Simulation summary

Within DFT (r2SCAN), iron on the titanium site (Fe_Ti) in cubic Ti3Sn (Pm-3m, No. 221) (1 out of 24) is found to have an electronic DOS in a window of about ±0.4 eV centered on the Fermi energy of 0.973 states/eV per atom, a spin polarisation of the electronic states near the Fermi level of 2.59 %, a cell spin magnetic moment of 2.157 μB and a highest spin moment of any atom of 2.818 μB.